Calculated properties

1. near-interface H interstitial in the m-HfO2(001)/a-SiO2 stack, 0.6 Å into the monoclinic HfO2 from interface 2, bonded to 1 O at charge +2, bonded to 1 Hf + 1 Si at charge -1: TASK (remark: one site in one model; shallow levels aren't counted; its depth differs with its charge) favoured charge state with the Fermi level at the valence band edge of monoclinic HfO2 1 e, charge state of lowest formation energy, Fermi level at the CBM of monoclinic HfO2 -1 e